Simulation summary

Interstitial Ag in GaAl3P4 (P-43m) (an ordered alloy) was studied in hybrid DFT (HSE06), where its distance from the Ag atom to its nearest neighbour, P (charge +1) equals 2.47 Å and its distance from the Ag atom to its nearest neighbour, P (charge -1) equals 2.33 Å.